L11 CuNi was studied in DFT-r2SCAN, where its mean atomic volume equals 11 Å3/atom.